Computed values

| Compound | Space group | Case | experimental value | Theory | Remark | Result |
|---|---|---|---|---|---|---|
| EuZn$_{2}$Ge$_{2}$ | P4/nmm, #129 | copper-for-zinc substitution ($\mathrm{Cu_{Zn}}$) (4-fold site), 12.5% Cu | - | DFT (PBE) | - | DOS near E$_{F}$ (about ±0.4 eV) 0.656 states/eV per atom; spin polarisation in the vicinity of the Fermi level 70.79 %; net spin magnetic moment per cell 27.11 μ_B; maximum spin magnetic moment on a single atom 6.533 μ_B |
| Ga2TeSe | R3m | sheet, 2 layers | - | r2SCAN+D3(BJ) | doubtful | ionisation energy 5.01 eV |
| InPb | R-3m | (11-20) surface, 3.5 Å film | - | PET-MAD-S 1.6 (machine-learned potential) | - | surface energy per unit area 0.41 J/m² |
| praseodymium | Fm$\bar{3}$m, #225 | (111) face, 5.2 Å film | - | DFT (PBEsol) | - | mean distance to the closest neighbouring atom 3.177 angstrom; geometric slab thickness excluding atomic radii 2.622 angstrom; smallest interatomic separation 3.177 angstrom |
| Al$_{2}$AsSb | R3m, #160 | (11$\bar{2}$0) face, 6.2 Å film | - | DFT (PBEsol) | doubtful: it includes the strain energy of another functional's geometry | surface energy per unit area 0.70 J/m² |
| HCaOCl | P63mc | P substituting for O, 25% P | - | DFT (PBEsol) | - | calculated HOMO-LUMO gap 0.000 eV |
| NbOSe | P6$_{3}$mc, #186 | freestanding sheet, 1 layer | - | DFT (PBE) | doubtful | electron work function 5.32 eV |
| Ga$_{3}$AlS$_{6}$ | R3, #146 | lead-for-gallium substitution ($\mathrm{Pb_{Ga}}$) (site 2 of 3), 1 in 9 | - | DFT (PBEsol) | doubtful | net spin magnetic moment per cell 0.248 μ_B; maximum spin magnetic moment on a single atom 0.034 μ_B |
| Si4CGe3 | P1 | - | - | GFN1-xTB (tight binding) | - | DOS near E$_{F}$ (about ±0.4 eV) 0.101 states/eV per atom |
| HfZr7C5N3 | Cm | - | - | r2SCAN+rVV10 | - | DOS near E$_{F}$ (about ±0.4 eV) 0.212 states/eV per atom |
| Mg$_{2}$SSe | Cm, #8 | neutral selenium-on-sulfur antisite defect ($\mathrm{Se_{S}}$) (site 1 of 3), 36-atom cell, from the pure elements | - | PET-OMat-S (machine-learned potential) | - | formation enthalpy 0.35 eV |
| indium metal | - | thin film exposing the (001) face, about 7 Å thick, with Ni for the outermost In | - | DFT-LDA | - | DOS near E$_{F}$ (about ±0.2 eV) 1.188 states/eV per atom; maximum spin magnetic moment on a single atom 0.000 μ_B |
| GaAl$_{2}$PAs$_{2}$ | P3m1, #156 | neutral aluminum-on-phosphorus antisite defect ($\mathrm{Al_{P}}$), 24-atom cell, from the pure elements | - | r2SCAN+D3(BJ) | doubtful: it includes the strain energy of another functional's geometry | formation enthalpy 4.31 eV |
| GaBSb2 | R3m | neutral Sb vacancy (next to 1 B and 3 Ga), 28-atom cell | - | DFT (PBEsol) | - | average outward displacement of the defect's nearest neighbors -0.429 angstrom; largest displacement of a host atom 0.705 angstrom |
| gallium bismuth aluminum oxide (Ga5BiAl2O12) | R3, no. 146 | - | - | DFT (PBE) | - | V/N 10.5 Å³/atom |
| NbMoSSe$_{3}$ | P3m1, #156 | tantalum-for-niobium substitution ($\mathrm{Ta_{Nb}}$) (next to 3 S and 3 Se), 16.7% Ta | - | optB86b-vdW | - | DOS near E$_{F}$ (about ±0.4 eV) 0.372 states/eV per atom |
| alpha-cristobalite silicon dioxide | P4$_{1}$2$_{1}$2, #92 | (100) face, 7.6 Å film | SiO2 (amorphous): electron affinity = 0.9 eV (300 K, approximate) | PBE+D3(BJ) | - | CBM depth below vacuum 2.44 eV |
| InAl$_{4}$Sb$_{5}$ | R3m, #160 | (11$\bar{2}$0) face, 6.7 Å film | - | DFT (PBE) | - | mean distance to the closest neighbouring atom 2.706 angstrom; geometric slab thickness excluding atomic radii 5.313 angstrom; smallest interatomic separation 2.671 angstrom |
| CdZnSeTe | P3m1, #156 | (11$\bar{2}$0) face, 4.3 Å film | - | HSE06@PBE | - | ionisation energy 6.30 eV |
| Mg$_{5}$Ge | R32, #155 | (10$\bar{1}$0) face, 9.4 Å film | - | DFT (PBEsol) | - | calculated band-gap energy 0.00 eV |
| TiSSe | P63mc | sheet, 3 layers | - | vdW-DF2 | doubtful: the k-mesh, or the interpolation on it, may be too coarse | DOS near E$_{F}$ (about ±0.2 eV) 0.232 states/eV per atom |
| MgZn$_{4}$O$_{5}$ | Cm, #8 | - | - | r2SCAN meta-GGA | - | heat of formation -1.91 eV atom⁻¹ |
| ordered InTe0.25Se0.25S0.5 | Cm | - | - | PET-MAD-S 1.6+D3(BJ) (machine-learned potential) | - | bulk modulus 26 GPa |
| YSc$_{2}$InN$_{4}$ | I$\bar{4}$m2, #119 | (100) face, 9.3 Å film | - | DFT-LDA | - | CBM depth below vacuum 2.84 eV |